Relaxed structures from a DFT study of these cases:
- Si on Ga's site with added H near the interface of Al2O3 on GaN(0001)
- Si on Ga's site near the interface of Al2O3 on GaN(0001)

They can include metastable forms and reference structures, such as a clean host or a free molecule. Learned potentials proposed many of the starting structures, and made any amorphous part.

A periodic cell (Al52Ga74H4N75O79Si, net moment 1 μB), relaxed in HSE06:
285
Lattice="11.4785 0 0 -0.4415 11.47 0 -0.3313 -0.3754 23.6772" pbc="T T T"
N 7.856 5.493 0.038
N 0.792 10.082 0.041
N 8.735 2.453 0.12
N 2.522 3.999 0.063
N 10.951 4.778 0.127
N 6.534 0.165 0.238
N 0.332 1.682 0.196
N 4.745 6.261 0.176
N 6.957 8.552 0.153
N 3.899 9.357 0.186
N 1.679 7.055 0.256
N 10.039 7.829 0.293
N 9.153 10.89 0.281
Ga 5.154 1.478 0.673
Ga 2.154 2.19 0.7
Ga 7.347 3.734 0.678
Ga 4.305 4.46 0.747
Ga 2.542 10.622 0.746
Ga 10.472 3.001 0.778
Ga 1.224 5.233 0.801
Ga 9.571 5.997 0.803
Ga 6.554 6.746 0.777
Ga 3.475 7.567 0.825
Ga 0.338 8.35 0.837
Ga 5.661 9.822 0.833
Ga 10.963 11.332 0.804
Ga 8.294 0.725 0.858
Ga 8.679 9.084 0.886
N 5.179 1.431 2.664
N 2.108 2.189 2.672
N 10.496 2.96 2.727
N 7.389 3.718 2.677
N 4.302 4.477 2.711
N 1.223 5.248 2.743
N 6.527 6.776 2.736
N 2.537 10.61 2.71
N 10.948 11.362 2.744
N 8.282 0.679 2.784
N 9.606 6.003 2.753
N 3.433 7.552 2.76
N 0.348 8.318 2.771
N 8.716 9.081 2.809
N 5.642 9.842 2.768
Ga 3.428 0.923 3.345
Ga 5.634 3.202 3.335
Ga 6.501 0.173 3.372
Ga 0.349 1.684 3.362
Ga 8.719 2.473 3.376
Ga 2.545 3.961 3.361
Ga 10.936 4.737 3.388
Ga 7.835 5.485 3.366
Ga 4.759 6.259 3.359
Ga 1.669 7.028 3.391
Ga 10.05 7.79 3.389
Ga 6.951 8.556 3.411
Ga 3.864 9.345 3.379
Ga 0.792 10.1 3.4
Ga 9.174 10.872 3.406
N 6.512 0.161 5.325
N 3.419 0.91 5.31
N 0.341 1.667 5.324
N 8.73 2.449 5.334
N 5.638 3.201 5.299
N 2.536 3.959 5.323
N 10.934 4.728 5.346
N 7.843 5.495 5.323
N 4.755 6.268 5.316
N 1.66 7.018 5.341
N 10.053 7.785 5.343
N 3.861 9.335 5.335
N 0.779 10.085 5.346
N 6.961 8.567 5.358
N 9.178 10.858 5.358
Ga 4.311 4.476 5.927
Ga 3.428 7.543 5.949
Ga 8.28 0.66 5.969
Ga 5.18 1.425 5.954
Ga 2.099 2.176 5.974
Ga 10.5 2.938 5.978
Ga 7.398 3.716 5.961
Ga 1.218 5.235 5.981
Ga 9.604 6.002 5.971
Ga 6.524 6.774 5.957
Ga 0.338 8.298 5.966
Ga 8.739 9.068 5.982
Ga 5.63 9.85 5.967
Ga 2.536 10.604 5.98
Ga 10.944 11.359 5.997
N 8.283 0.641 7.928
N 5.164 1.422 7.908
N 2.09 2.166 7.942
N 10.509 2.919 7.944
N 7.404 3.716 7.921
N 4.31 4.484 7.877
N 9.602 6 7.937
N 6.531 6.791 7.909
N 3.417 7.545 7.91
N 0.34 8.281 7.923
N 8.763 9.058 7.946
N 5.628 9.858 7.922
N 2.513 10.589 7.945
N 1.208 5.232 7.963
N -0.518 11.33 7.967
Ga 8.729 2.425 8.546
Ga 5.624 3.204 8.515
Ga 2.566 3.949 8.528
Ga 4.76 6.272 8.49
Ga 1.664 7.027 8.538
Ga 6.971 8.59 8.526
Ga 3.861 9.334 8.54
Ga 6.502 0.181 8.571
Ga 3.414 0.893 8.583
Ga 0.339 1.633 8.621
Ga 10.895 4.711 8.576
Ga 7.833 5.507 8.567
Ga 10.075 7.764 8.574
Ga 0.776 10.028 8.615
Ga 9.183 10.854 8.583
N 4.755 6.303 10.422
N 6.469 0.236 10.529
N 3.374 0.857 10.548
N 8.733 2.426 10.488
N 5.616 3.223 10.455
N 2.592 3.956 10.493
N 7.816 5.529 10.541
N 7.005 8.643 10.467
N 3.85 9.345 10.482
N 9.212 10.856 10.534
N 0.333 1.563 10.621
N 10.861 4.702 10.56
N 1.603 7.06 10.568
N 10.21 7.748 10.582
N 0.758 9.805 10.659
Ga 7.388 3.696 11.05
Ga 1.202 5.174 10.983
Ga 10.471 2.879 11.147
Ga 4.365 4.535 11.075
Ga 6.495 6.855 11.088
Ga 3.474 7.575 11.087
Ga 8.789 9.089 11.1
Ga 5.627 9.909 11.082
Ga 8.269 0.649 11.188
Ga 5.107 1.495 11.193
Ga 2.104 2.171 11.15
Si 0.35 8.142 11.21
Ga 2.525 10.54 11.234
Ga 9.546 5.987 11.295
Ga -0.528 11.21 11.32
H 8.32 0.594 12.728
O 1.124 4.964 12.82
O 7.309 3.334 12.873
O 4.794 4.789 12.917
O 6.561 7.398 12.851
O 3.876 7.523 12.886
O 0.33 7.783 12.863
O 9.067 8.961 12.932
O 5.283 10.029 12.888
O 4.677 1.982 12.987
O 1.852 2.373 12.982
O 10.421 2.978 13.098
O 9.045 6.164 13.145
O -0.29 10.706 13.131
O 2.516 10.775 13.103
Al 0.585 3.493 13.743
Al 8.117 7.678 13.679
Al 5.615 3.323 13.759
Al 5.275 8.427 13.815
Al 8.736 2.924 13.898
Al 4.058 6.084 13.901
Al 0.877 6.359 13.85
Al 4.114 10.939 13.994
Al 10.468 9.28 14.14
Al 1.115 11.057 14.327
Al 2.981 2.323 14.378
O 2.439 6.209 14.716
O 8.679 1.36 14.77
O -0.248 5.345 14.842
Al 9.382 5.781 14.923
O 6.952 8.653 14.852
O 5.58 0.505 15.005
O 4.154 3.583 14.993
O 4.266 9.458 14.999
O 5.066 6.885 15.076
O 9.641 7.693 15.093
O 3.14 0.673 15.158
O 6.686 3.004 15.224
O 8.978 4.078 15.157
O 0.64 9.482 15.181
O 9.402 10.317 15.243
O 0.477 0.708 15.261
O 1.45 3.074 15.268
Al 10.183 0.563 15.396
Al 7.053 1.206 15.602
O 7.539 5.997 15.663
Al 7.931 9.675 15.947
Al 6.487 7.354 16.13
Al 7.465 4.27 16.271
Al 4.542 0.864 16.506
Al 2.489 6.544 16.453
Al 0.706 2.051 16.623
Al -0.09 5.222 16.641
O 7.244 11.122 16.575
Al 4.327 3.965 16.718
Al 4.1 9.207 16.689
O 10.374 1.623 16.783
O 0.773 6.745 16.822
O 2.657 8.243 16.813
O 9.761 5.876 16.939
Al 0.924 8.865 16.851
Al 9.565 7.645 17.052
O 7.934 8.312 17.084
O 6.172 1.481 17.213
O 3.819 2.367 17.283
O 5.91 4.538 17.355
O 3.194 5.228 17.378
O 5.338 8.082 17.366
O 10.703 8.935 17.434
O 0.201 3.706 17.462
O 4.019 10.792 17.485
O 8.515 3.87 17.748
Al 9.513 2.481 18.016
Al 7.134 0.383 18.09
O 1.531 1.429 18.131
O 1.511 9.8 18.426
O 8.511 1.191 18.733
Al 9.06 5.384 18.702
Al 3.298 2.319 18.976
O 9.66 7.21 18.997
Al 5.065 7.694 19.076
Al 10.292 9.372 19.111
Al 1.555 -0.04 19.158
Al 5.884 4.644 19.19
Al 0.336 3.515 19.34
O 5.922 10.815 19.277
O -0.622 11.077 19.283
O 10.565 2.257 19.44
O 2.165 3.693 19.377
O 10.713 4.986 19.411
Al 2.921 5.343 19.378
O 4.637 6.02 19.391
O 1.648 6.653 19.436
O 3.737 8.83 19.422
O 8.697 10.149 19.383
Al 4.108 10.662 19.387
O 3.39 0.59 19.591
Al 1.925 8.459 19.641
Al 9.88 0.55 19.685
O 4.819 3.269 19.667
O 7.528 5.203 19.702
Al -0.227 6.684 19.826
O 6.49 8.116 19.946
Al 7.128 9.698 19.88
O 0.086 8.51 20.076
O 1.582 -0.302 21.117
O 6.737 2.101 21.341
O 0.531 3.647 21.287
O 3.043 5.157 21.301
O 3.972 10.62 21.33
O 9.334 0.655 21.409
O 3.399 2.281 21.534
O 5.796 4.78 21.527
O 2.027 8.64 21.461
Al 5.239 2.944 21.554
O 8.961 3.861 21.582
O 10.759 6.316 21.553
O 7.25 9.763 21.645
Al 3.15 0.452 21.677
Al 7.594 5.133 21.655
O 8.01 6.924 21.726
O 4.822 7.641 21.737
Al 2.232 3.649 21.843
O 10.029 9.269 21.752
Al 0.474 9.591 21.777
Al 8.341 2.146 21.918
Al 10.604 4.517 21.926
Al 6.625 8.075 21.897
Al 4.474 5.897 21.999
Al 3.65 8.999 22.01
Al 9.615 7.531 22.149
Al 8.772 10.491 22.14
H 6.241 -0.245 22.897
H -0.026 1.286 22.855
H 1.348 6.707 22.916
N 3.086 0.506 23.647
N 5.255 2.86 23.645

A periodic cell (Al52Ga74H5N75O79Si, charge +2), relaxed in r2SCAN:
286
Lattice="11.4785 0 0 -0.4415 11.47 0 -0.3313 -0.3754 23.6772" pbc="T T T"
N 7.859 5.492 0.041
N 0.796 10.081 0.046
N 8.737 2.453 0.118
N 2.524 3.999 0.064
N 10.952 4.778 0.138
N 6.538 0.164 0.237
N 0.335 1.681 0.197
N 4.75 6.259 0.181
N 6.961 8.55 0.155
N 3.901 9.355 0.194
N 1.682 7.053 0.258
N 10.042 7.827 0.299
N 9.157 10.889 0.29
Ga 5.159 1.476 0.668
Ga 2.158 2.19 0.696
Ga 7.351 3.733 0.677
Ga 4.31 4.457 0.745
Ga 2.545 10.621 0.747
Ga 10.473 2.998 0.777
Ga 1.228 5.231 0.801
Ga 9.571 5.997 0.808
Ga 6.558 6.745 0.776
Ga 3.479 7.564 0.824
Ga 0.342 8.348 0.835
Ga 5.666 9.82 0.829
Ga 10.967 11.33 0.804
Ga 8.297 0.725 0.856
Ga 8.682 9.082 0.887
N 5.187 1.426 2.665
N 2.114 2.186 2.674
N 10.502 2.955 2.731
N 7.397 3.715 2.681
N 4.309 4.473 2.714
N 1.23 5.245 2.748
N 6.535 6.773 2.74
N 2.544 10.607 2.715
N 10.955 11.359 2.749
N 8.289 0.677 2.786
N 9.612 5.999 2.761
N 3.44 7.547 2.764
N 0.355 8.313 2.775
N 8.724 9.078 2.814
N 5.651 9.839 2.769
Ga 3.435 0.921 3.337
Ga 5.642 3.198 3.328
Ga 6.508 0.169 3.365
Ga 0.357 1.681 3.356
Ga 8.725 2.469 3.371
Ga 2.553 3.957 3.354
Ga 10.942 4.733 3.382
Ga 7.841 5.482 3.363
Ga 4.767 6.254 3.351
Ga 1.676 7.024 3.386
Ga 10.057 7.787 3.384
Ga 6.958 8.553 3.407
Ga 3.873 9.342 3.37
Ga 0.799 10.096 3.394
Ga 9.18 10.869 3.398
N 6.522 0.155 5.323
N 3.429 0.907 5.308
N 0.35 1.664 5.324
N 8.74 2.443 5.336
N 5.649 3.196 5.299
N 2.546 3.953 5.323
N 10.942 4.722 5.348
N 7.853 5.49 5.326
N 4.767 6.262 5.315
N 1.671 7.011 5.345
N 10.062 7.78 5.346
N 3.875 9.331 5.332
N 0.789 10.079 5.348
N 6.972 8.562 5.36
N 9.187 10.853 5.358
Ga 5.192 1.42 5.942
Ga 4.323 4.471 5.916
Ga 6.536 6.769 5.949
Ga 3.444 7.538 5.932
Ga 8.289 0.654 5.959
Ga 2.109 2.169 5.964
Ga 10.508 2.932 5.968
Ga 7.408 3.71 5.953
Ga 1.227 5.224 5.966
Ga 9.613 5.996 5.961
Ga 0.348 8.292 5.952
Ga 8.749 9.063 5.973
Ga 5.643 9.845 5.958
Ga 2.551 10.6 5.962
Ga 10.952 11.356 5.98
N 8.296 0.631 7.924
N 5.18 1.413 7.9
N 2.102 2.157 7.939
N 10.52 2.91 7.941
N 7.418 3.709 7.918
N 4.323 4.477 7.871
N 9.615 5.994 7.938
N 6.548 6.784 7.907
N 3.437 7.537 7.898
N 0.356 8.272 7.925
N 8.779 9.049 7.949
N 5.646 9.849 7.919
N 2.535 10.583 7.932
N 1.218 5.216 7.958
N -0.509 11.325 7.957
Ga 8.738 2.413 8.537
Ga 5.637 3.195 8.502
Ga 2.583 3.938 8.514
Ga 4.779 6.263 8.478
Ga 1.69 7.008 8.494
Ga 6.985 8.582 8.523
Ga 3.88 9.326 8.524
Ga 6.515 0.173 8.564
Ga 3.433 0.888 8.566
Ga 0.349 1.626 8.605
Ga 10.904 4.701 8.561
Ga 7.844 5.498 8.559
Ga 10.085 7.755 8.553
Ga 0.796 10.036 8.565
Ga 9.194 10.848 8.574
N 5.625 3.212 10.441
N 4.774 6.292 10.412
N 6.483 0.228 10.525
N 3.391 0.852 10.533
N 8.738 2.411 10.482
N 2.602 3.946 10.486
N 7.833 5.521 10.539
N 1.628 7.041 10.537
N 7.023 8.631 10.469
N 3.869 9.334 10.469
N 9.225 10.846 10.527
N 0.343 1.555 10.608
N 10.871 4.689 10.55
N 10.248 7.739 10.611
N 0.784 9.82 10.628
Ga 7.395 3.685 11.039
Ga 1.211 5.153 10.965
Ga 2.119 2.157 11.134
Ga 10.472 2.861 11.133
Ga 4.381 4.524 11.059
Ga 6.511 6.843 11.092
Ga 3.509 7.564 11.077
Si 0.402 8.166 11.063
Ga 8.796 9.091 11.111
Ga 5.645 9.902 11.083
Ga 8.277 0.638 11.196
Ga 5.124 1.488 11.187
Ga 2.562 10.543 11.21
Ga 9.557 5.961 11.295
Ga -0.528 11.213 11.312
H 8.344 0.557 12.729
O 1.097 4.922 12.807
O 7.306 3.323 12.859
O 4.812 4.784 12.893
O 6.562 7.385 12.855
O 3.853 7.512 12.888
O 0.583 7.82 12.89
O 9.059 8.965 12.944
O 5.273 10.031 12.882
O 4.666 1.974 12.975
O 1.844 2.321 12.964
O 10.406 2.947 13.082
O 9.099 6.176 13.139
O -0.304 10.681 13.12
O 2.491 10.713 13.084
H 1.065 8.542 13.363
Al 5.613 3.318 13.75
Al 0.57 3.418 13.726
Al 8.111 7.668 13.701
Al 5.272 8.432 13.825
Al 8.721 2.92 13.896
Al 4.086 6.063 13.898
Al 0.927 6.228 13.929
Al 4.097 10.942 13.996
Al 10.347 9.368 14.218
Al 1.106 11.095 14.327
Al 2.983 2.32 14.365
O 2.478 6.16 14.737
O 8.646 1.366 14.778
O -0.253 5.316 14.87
Al 9.388 5.78 14.938
O 6.935 8.665 14.856
O 5.551 0.524 15.012
O 4.146 3.592 14.971
O 4.256 9.462 14.997
O 3.107 0.646 15.117
O 8.974 4.077 15.147
O 5.068 6.882 15.073
O 9.636 7.724 15.086
O 0.625 9.451 15.119
O 6.672 3.017 15.216
O 1.45 3.053 15.245
O 0.435 0.702 15.262
O 9.335 10.363 15.301
Al 10.141 0.605 15.437
Al 7.024 1.223 15.621
O 7.545 6.014 15.613
Al 7.861 9.695 15.993
Al 6.477 7.346 16.14
Al 7.456 4.284 16.259
Al 4.525 0.87 16.523
Al 2.508 6.548 16.474
Al 0.702 2.07 16.637
O 7.187 11.145 16.608
Al 4.322 3.971 16.708
Al -0.092 5.238 16.683
Al 4.099 9.221 16.696
O 10.358 1.676 16.795
O 0.774 6.772 16.787
O 2.657 8.256 16.782
Al 0.92 8.853 16.843
O 9.752 5.896 16.922
Al 9.551 7.664 17.068
O 7.91 8.305 17.091
O 6.145 1.523 17.229
O 3.787 2.375 17.257
O 5.906 4.569 17.332
O 3.189 5.222 17.385
O 5.328 8.083 17.363
O 10.695 8.958 17.411
O 0.247 3.722 17.464
O 4.012 10.804 17.488
O 8.503 3.895 17.739
Al 9.482 2.502 18.043
Al 7.098 0.426 18.127
O 1.53 1.422 18.116
O 1.507 9.798 18.408
Al 9.045 5.405 18.706
O 8.493 1.211 18.754
Al 3.296 2.322 18.97
O 9.654 7.233 18.986
Al 5.065 7.697 19.081
Al 10.287 9.385 19.104
Al 1.555 -0.04 19.151
Al 5.881 4.651 19.181
O 5.908 10.831 19.298
O -0.624 11.088 19.272
O 10.562 2.273 19.442
Al 0.337 3.528 19.351
O 2.166 3.69 19.389
O 10.713 5.006 19.376
Al 2.919 5.345 19.39
O 4.635 6.023 19.391
O 1.644 6.656 19.416
O 3.732 8.834 19.414
O 8.689 10.162 19.363
Al 4.102 10.666 19.405
O 3.387 0.595 19.59
O 4.821 3.267 19.645
Al 1.924 8.462 19.64
Al 9.88 0.558 19.688
O 7.52 5.218 19.7
Al -0.228 6.695 19.829
O 6.497 8.122 19.94
Al 7.125 9.711 19.882
O 0.085 8.518 20.065
O 1.579 -0.301 21.116
O 6.737 2.087 21.331
O 0.524 3.66 21.288
O 3.035 5.168 21.305
O 3.966 10.619 21.338
O 9.344 0.657 21.413
O 3.405 2.286 21.537
Al 5.241 2.937 21.547
O 5.793 4.774 21.527
O 10.756 6.316 21.55
O 2.025 8.634 21.464
O 8.959 3.865 21.576
O 7.252 9.77 21.648
Al 3.147 0.457 21.681
Al 7.591 5.136 21.654
O 8.011 6.925 21.726
O 4.824 7.644 21.735
Al 2.23 3.652 21.841
O 10.029 9.271 21.752
Al 0.473 9.592 21.779
Al 8.343 2.144 21.912
Al 10.6 4.519 21.943
Al 6.627 8.08 21.894
Al 4.475 5.899 22.002
Al 3.648 8.995 22.018
Al 8.774 10.495 22.148
Al 9.615 7.534 22.152
H 6.247 -0.244 22.893
H -0.024 1.283 22.853
H 1.355 6.704 22.914
N 5.261 2.857 23.646
N 3.087 0.505 23.651

A periodic cell (Al52Ga74H5N75O79Si, charge +1, net moment 1 μB), relaxed in r2SCAN:
286
Lattice="11.4785 0 0 -0.4415 11.47 0 -0.3313 -0.3754 23.6772" pbc="T T T"
N 7.854 5.497 0.041
N 0.791 10.087 0.043
N 8.733 2.458 0.119
N 2.52 4.005 0.069
N 10.947 4.784 0.128
N 6.533 0.171 0.237
N 0.33 1.687 0.195
N 4.743 6.265 0.181
N 6.956 8.555 0.155
N 3.897 9.362 0.19
N 1.678 7.06 0.257
N 10.036 7.833 0.301
N 9.149 10.894 0.289
Ga 5.153 1.483 0.67
Ga 2.153 2.196 0.698
Ga 7.346 3.739 0.678
Ga 4.305 4.464 0.75
Ga 2.54 10.627 0.745
Ga 10.469 3.007 0.775
Ga 1.221 5.238 0.8
Ga 9.568 6.001 0.806
Ga 6.552 6.75 0.777
Ga 3.474 7.572 0.824
Ga 0.336 8.355 0.836
Ga 5.66 9.826 0.83
Ga 10.961 11.336 0.802
Ga 8.292 0.732 0.857
Ga 8.676 9.088 0.889
N 5.179 1.434 2.666
N 2.107 2.194 2.674
N 10.497 2.964 2.728
N 7.39 3.722 2.68
N 4.301 4.481 2.716
N 1.222 5.253 2.746
N 6.527 6.78 2.739
N 2.537 10.615 2.712
N 10.948 11.367 2.746
N 8.282 0.685 2.785
N 9.606 6.006 2.758
N 3.432 7.556 2.762
N 0.349 8.322 2.774
N 8.717 9.086 2.814
N 5.642 9.847 2.769
Ga 3.427 0.928 3.342
Ga 5.635 3.206 3.333
Ga 6.501 0.178 3.368
Ga 0.349 1.688 3.36
Ga 8.72 2.477 3.373
Ga 2.544 3.966 3.359
Ga 10.936 4.74 3.387
Ga 7.835 5.489 3.365
Ga 4.758 6.263 3.356
Ga 1.668 7.032 3.389
Ga 10.05 7.794 3.386
Ga 6.951 8.56 3.408
Ga 3.864 9.35 3.374
Ga 0.791 10.105 3.398
Ga 9.174 10.877 3.402
N 6.513 0.166 5.322
N 3.418 0.916 5.309
N 0.342 1.672 5.325
N 8.734 2.454 5.334
N 5.639 3.206 5.299
N 2.535 3.963 5.324
N 10.935 4.731 5.349
N 7.844 5.499 5.323
N 4.755 6.272 5.315
N 1.66 7.021 5.342
N 10.054 7.789 5.342
N 3.862 9.34 5.333
N 0.779 10.089 5.346
N 6.963 8.571 5.356
N 9.181 10.863 5.357
Ga 5.18 1.429 5.949
Ga 4.312 4.481 5.923
Ga 3.429 7.547 5.944
Ga 8.283 0.664 5.962
Ga 2.1 2.18 5.973
Ga 10.503 2.941 5.977
Ga 7.401 3.719 5.957
Ga 1.22 5.238 5.98
Ga 9.605 6.006 5.967
Ga 6.525 6.777 5.952
Ga 0.339 8.302 5.962
Ga 8.742 9.073 5.976
Ga 5.633 9.854 5.958
Ga 2.536 10.609 5.975
Ga 10.946 11.364 5.993
N 8.289 0.645 7.92
N 5.166 1.423 7.901
N 2.092 2.17 7.94
N 10.515 2.921 7.944
N 7.41 3.718 7.915
N 4.312 4.487 7.872
N 9.604 6.004 7.933
N 6.535 6.792 7.903
N 3.418 7.548 7.904
N 0.343 8.284 7.918
N 8.768 9.062 7.941
N 5.634 9.859 7.911
N 2.515 10.594 7.939
N 1.21 5.233 7.965
N -0.515 11.336 7.964
Ga 8.732 2.426 8.544
Ga 5.628 3.206 8.506
Ga 2.572 3.95 8.528
Ga 4.762 6.276 8.486
Ga 1.666 7.031 8.533
Ga 6.976 8.591 8.518
Ga 3.866 9.34 8.526
Ga 6.507 0.183 8.557
Ga 3.416 0.897 8.584
Ga 0.345 1.637 8.623
Ga 10.895 4.716 8.572
Ga 7.835 5.509 8.562
Ga 10.077 7.768 8.571
Ga 0.777 10.033 8.606
Ga 9.187 10.858 8.579
N 5.621 3.225 10.439
N 4.753 6.308 10.414
N 6.482 0.235 10.508
N 3.375 0.86 10.544
N 8.737 2.426 10.485
N 2.593 3.957 10.492
N 7.82 5.531 10.534
N 7.011 8.639 10.457
N 3.865 9.354 10.461
N 9.216 10.861 10.528
N 0.343 1.574 10.624
N 10.865 4.706 10.552
N 1.6 7.063 10.56
N 10.213 7.753 10.573
N 0.748 9.821 10.638
Ga 7.391 3.699 11.046
Ga 1.206 5.179 10.977
Ga 10.474 2.883 11.145
Ga 4.371 4.536 11.063
Ga 6.496 6.852 11.088
Ga 3.471 7.589 11.084
Ga 8.791 9.093 11.097
Ga 5.641 9.909 11.063
Ga 8.272 0.648 11.191
Ga 5.125 1.489 11.176
Ga 2.117 2.174 11.18
Si 0.354 8.155 11.208
Ga 2.527 10.533 11.231
Ga 9.55 5.99 11.29
Ga -0.528 11.223 11.318
H 2.286 8.831 12.605
H 8.318 0.574 12.724
O 1.119 4.99 12.808
O 6.584 7.39 12.848
O 7.318 3.344 12.867
O 4.802 4.771 12.899
O 3.931 7.492 12.873
O 0.273 7.782 12.868
O 9.071 8.969 12.924
O 5.305 10.026 12.869
O 4.749 1.928 12.962
O 1.846 2.412 13.008
O 10.412 2.992 13.085
O 9.064 6.152 13.134
O -0.273 10.72 13.121
O 2.534 10.863 13.103
Al 5.615 3.302 13.742
Al 8.137 7.675 13.68
Al 0.549 3.548 13.763
Al 5.298 8.422 13.813
Al 8.736 2.923 13.891
Al 4.07 6.055 13.907
Al 0.866 6.372 13.857
Al 4.157 10.96 13.962
Al 10.479 9.287 14.129
Al 1.12 11.101 14.344
Al 2.901 2.364 14.459
O 2.441 6.222 14.698
O 8.664 1.36 14.764
O -0.243 5.304 14.828
Al 9.383 5.767 14.923
O 6.954 8.654 14.85
O 5.569 0.508 15.025
O 4.132 3.602 14.976
O 4.264 9.465 14.971
O 5.071 6.869 15.081
O 9.658 7.684 15.078
O 3.097 0.713 15.195
O 6.667 3.009 15.221
O 8.981 4.062 15.162
O 0.656 9.507 15.171
O 9.399 10.313 15.238
O 0.451 0.736 15.258
O 1.407 3.112 15.299
Al 10.159 0.563 15.408
Al 7.044 1.215 15.614
O 7.549 5.997 15.639
Al 7.924 9.683 15.955
Al 6.493 7.347 16.135
Al 7.459 4.271 16.266
Al 2.49 6.559 16.44
Al 4.523 0.875 16.516
Al 0.671 2.056 16.645
Al -0.082 5.214 16.641
O 7.243 11.133 16.588
Al 4.324 3.986 16.709
Al 4.104 9.221 16.669
O 10.343 1.614 16.805
O 0.768 6.748 16.787
O 2.66 8.257 16.803
Al 0.934 8.898 16.848
O 9.768 5.875 16.932
Al 9.58 7.648 17.042
O 7.942 8.304 17.077
O 6.161 1.497 17.225
O 3.807 2.391 17.274
O 5.907 4.562 17.343
O 3.184 5.239 17.368
O 5.341 8.097 17.356
O 10.71 8.947 17.422
O 0.176 3.704 17.481
O 4.01 10.798 17.48
O 8.501 3.88 17.75
Al 9.493 2.489 18.038
Al 7.122 0.398 18.106
O 1.524 1.433 18.129
O 1.516 9.813 18.425
Al 9.053 5.396 18.701
O 8.49 1.206 18.764
Al 3.293 2.33 18.971
O 9.664 7.226 18.991
Al 5.064 7.699 19.066
Al 10.281 9.371 19.103
Al 1.549 -0.032 19.161
Al 5.881 4.653 19.182
O 5.911 10.818 19.282
O -0.627 11.078 19.279
Al 0.327 3.521 19.357
O 2.158 3.702 19.375
O 10.7 4.993 19.429
Al 2.912 5.354 19.375
O 4.631 6.026 19.385
O 1.638 6.66 19.423
O 3.735 8.832 19.425
O 8.686 10.154 19.371
Al 4.1 10.666 19.387
O 10.559 2.26 19.455
O 3.389 0.601 19.591
Al 1.924 8.465 19.642
Al 9.875 0.55 19.69
O 4.819 3.273 19.66
O 7.522 5.218 19.701
Al -0.229 6.694 19.833
O 6.492 8.112 19.94
Al 7.12 9.701 19.878
O 0.085 8.523 20.075
O 1.577 -0.292 21.121
O 6.731 2.09 21.341
O 0.527 3.648 21.296
O 3.032 5.17 21.303
O 3.968 10.626 21.335
O 9.337 0.656 21.417
O 3.399 2.292 21.539
Al 5.237 2.945 21.546
O 5.791 4.782 21.531
O 2.024 8.642 21.466
O 8.954 3.866 21.58
O 10.765 6.328 21.563
O 7.243 9.768 21.646
Al 3.149 0.461 21.677
Al 7.59 5.139 21.65
O 8.01 6.928 21.729
O 4.821 7.646 21.742
Al 2.229 3.658 21.847
O 10.022 9.274 21.757
Al 0.468 9.595 21.773
Al 8.34 2.146 21.912
Al 10.599 4.524 21.925
Al 6.623 8.079 21.894
Al 4.469 5.903 22.001
Al 3.649 9.002 22.012
Al 8.765 10.495 22.147
Al 9.614 7.538 22.155
H 6.24 -0.237 22.893
H -0.026 1.291 22.851
H 1.347 6.712 22.913
N 5.255 2.864 23.649
N 3.084 0.512 23.65
